compound; functional; remark; result
NbTa gate electrode on amorphous HfSiO4; DFT (r2SCAN); a learned potential made the glass; "metal work function after separation from the dielectric 3.714 eV; work of separation with slabs frozen at the interface geometry 2.151 J/m2"
RhSc gate electrode on amorphous HfO2; DFT (r2SCAN); a learned potential made the glass; "metal work function after separation from the dielectric 3.169 eV; work of separation with slabs frozen at the interface geometry 3.598 J/m2"
Bi3Lu on amorphous HfO2; DFT (r2SCAN); a learned potential made the glass; "metal work function after separation from the dielectric 3.624 eV; work of separation with slabs frozen at the interface geometry 1.332 J/m2"
Mo3Si gate electrode on amorphous HfO2; DFT (r2SCAN); a learned potential made the glass; "metal work function after separation from the dielectric 3.944 eV; work of separation with slabs frozen at the interface geometry 2.147 J/m2"
largely disordered TlW gate electrode on amorphous HfSiO4, with 2 interfacial O atoms per nm²; DFT (r2SCAN); a learned potential made the glass; "metal work function after separation from the dielectric 3.677 eV; work of separation with slabs frozen at the interface geometry 1.241 J/m2"
crystalline Ta3WN4 on amorphous ZrO2 with 7 O/nm² between them; DFT (r2SCAN); a learned potential made the glass; metal work function after separation from the dielectric 7.095 eV
crystalline Rh gate electrode on amorphous ZrO2, with 4.5 interfacial O atoms per nm²; DFT (r2SCAN); a learned potential made the glass; "metal work function after separation from the dielectric 5.945 eV; work of separation with slabs frozen at the interface geometry 1.650 J/m2"
IrPb gate electrode on amorphous ZrO2; DFT (r2SCAN); a learned potential made the glass; "metal work function after separation from the dielectric 3.869 eV; work of separation with slabs frozen at the interface geometry 0.190 J/m2"
Ir3Y on amorphous HfO2; DFT (r2SCAN); a learned potential made the glass; "metal work function after separation from the dielectric 3.116 eV; work of separation with slabs frozen at the interface geometry 3.347 J/m2"
largely disordered Tl gate electrode on amorphous HfO2, with 7 interfacial O atoms per nm²; DFT (r2SCAN); a learned potential made the glass; metal work function after separation from the dielectric 4.619 eV
crystalline Ta3Ti gate electrode on amorphous ZrO2, with 7 interfacial O atoms per nm²; DFT (r2SCAN); a learned potential made the glass; "metal work function after separation from the dielectric 4.409 eV; work of separation with slabs frozen at the interface geometry 2.337 J/m2"
MnSi3 gate electrode on amorphous ZrO2; DFT (r2SCAN); a learned potential made the glass; "metal work function after separation from the dielectric 4.738 eV; work of separation with slabs frozen at the interface geometry 1.523 J/m2"
crystalline Mo3Tl gate electrode on amorphous ZrO2, with 2 interfacial O atoms per nm²; DFT (r2SCAN); a learned potential made the glass; "metal work function after separation from the dielectric 4.660 eV; work of separation with slabs frozen at the interface geometry 2.746 J/m2"
GaW gate electrode on amorphous Al2O3; DFT (r2SCAN); a learned potential made the glass; "metal work function after separation from the dielectric 4.380 eV; work of separation with slabs frozen at the interface geometry 0.664 J/m2"
largely disordered OsTl gate electrode on amorphous HfO2, with 7 interfacial O atoms per nm²; DFT (r2SCAN); a learned potential made the glass; metal work function after separation from the dielectric 4.429 eV
CrIr gate electrode on amorphous HfO2; DFT (r2SCAN); a learned potential made the glass; "metal work function after separation from the dielectric 4.389 eV; work of separation with slabs frozen at the interface geometry 2.890 J/m2"